{"compound": "Zr9Ta7N24", "space_group": "R-3", "method": "r2SCAN", "theoretical band gap [eV]": 0.00}